Calculated properties

Ba2TiS3Se (Immm)
functional: DFT (PBEsol)
remark: without LO-TO splitting
top optical phonon: 325 cm⁻¹

trirutile V2WO6(0 0 1) surface, thickness t = 12.9 Å
functional: BEEF-vdW
computed band gap: 0.00 eV